At the LDA level, Al₂MnV(110) (space group No. 216) (8.3-Å-thick slab) (remark: doubtful) shows a largest on-site spin moment of 2.345 μ_B.
At the r2SCAN level, Pt substituting for Ir in Mg3TaIr4 (space group P4/mmm) (1 in 16) (remark: doubtful: it includes the strain energy of another functional's geometry) shows a substitutional energy of -0.52 eV.
At the BEEF-vdW level, Ga₂OY₄(100) (space group No. 139) (6.7-Å-thick slab) shows a work function of 3.04 eV.
According to PBEsol, Re incorporated on the Au sublattice (Re(Au)) in purple gold (AuAl₂) (1/16 substitution) (remark: doubtful) has a substitutional energy of 2.19 eV.
According to PBEsol, Be substituting for Si in Ni3Si (space group Pm-3m) (1 in 8) has a mean density of states in a window of roughly ±0.4 eV centred on EF of 0.772 states/eV per atom.
At the TASK level, the neutral Mg vacancy (V(Mg)) in Cd₃MgTe₄ (space group No. 121) (40-atom simulation cell) shows a theoretical max. energy gap near EF of 2.432 eV and a theoretical HOMO-LUMO gap of 0.000 eV.
According to LDA, Mg₂Rh₂Si(100) (space group No. 127) (12.1-Å-thick slab) has a work function of 4.04 eV.
At the PBEsol level, a neutral Cr-on-Cu antisite (next to 12 Cu) in CrCu7 (space group Fm-3m) (32-atom cell, Cu-rich) shows a defect formation enthalpy ΔHf of -0.07 eV.
According to MACE-MPA-0+D3(BJ) (machine-learned potential), Mg₃O₅SeZn₃ (space group No. 155) has a volume of 13.1 Å^3/atom.
At the r2SCAN level, Mn substituting for Ru in NaCa3RuO6 (space group R-3c) (1 in 4) (remark: not the ground state) shows an a of 9.163 angstrom, a c-axis length of 11.11 angstrom, an average distance from the dopant site to its 6 nearest neighbors of 1.924 angstrom and a lattice volume change on a per-atom basis of -1.199 %.
According to PBEsol, Nb substituting for Al in V3Al (space group Pm-3n) (25% Nb) has a mean density of states in a window of roughly ±0.4 eV centred on EF of 1.258 states/eV per atom.
At the PBEsol level, a neutral N interstitial in La3In3Ga (space group P-1) (28-atom cell, from the pure elements) shows a defect formation enthalpy ΔHf of -1.79 eV.
According to PBEsol, CoFeNi₃ (space group No. 63) has a longitudinal wave speed cL in a polycrystal of 6.447 km/s, a transverse elastic wave velocity in the polycrystal of 3.520 km/s and a θD^el of 532.9 K.
According to PBE0, Cd substituting for Li in LiBa2CuP2 (space group P-6m2) (1 in 4) has a theoretical max. energy gap near EF of 0.698 eV.
According to HSE06, Sn incorporated on the In sublattice (Sn(In)) (site 1 of 4) in In₅Rh (space group No. 51) (1/20 substitution) has a mean density of states in a window of roughly ±0.4 eV centred on EF of 0.285 states/eV per atom.
At the r²SCAN+rVV10 level, Se₅V (space group No. 63) shows a theoretical E_gap of 0.00 eV.
According to HSE12+SOC, the (100) surface of BaZn2AlSn (space group I4mm) (4.6 Å film) has a work function of 3.47 eV.
According to TM, As incorporated on the S sublattice (As(S)) (site 1 of 3) in Ag₂CdS₄Si (space group No. 31) (1/16 substitution) (remark: doubtful: it includes the strain energy of another functional's geometry) has a substitutional energy of 1.73 eV.
At the rVV10 level, a 2D form of NiPd₃Se₈ (space group No. 12) (2L) shows a cleavage energy Ecl of 0.75 J/m².
According to r2SCAN, HKNaP(11-20) (space group No. 156) (9.9-Å-thick slab) has an electron affinity (EA) of 2.02 eV.
At the TM level, Cu₃NiO₆ (space group No. 65) shows a mean density of states in a window of roughly ±0.4 eV centred on EF of 0.496 states/eV per atom, a DOS spin polarization near EF of -0.09 % and a largest on-site spin moment of 0.865 μ_B.
According to PBEsol+DMFT, a neutral S-on-Mo antisite (next to 4 S and 2 Se) in MoVS2Se2 (space group Pm) (24-atom cell) has a maximum dynamically screened moment of a d shell in the paramagnetic state of 0.544 μ_B and a largest instantaneous d-shell magnetic moment of 1.860 μ_B.
At the TM level, Ag₅Cu₃ (space group No. 8) shows a mean density of states in a window of roughly ±0.4 eV centred on EF of 0.292 states/eV per atom.
According to MACE-MPA-0 (machine-learned potential), Hf incorporated on the In sublattice (Hf(In)) in delafossite copper indium oxide (space group No. 166) (1/7 substitution) has a substitutional energy of -4.87 eV.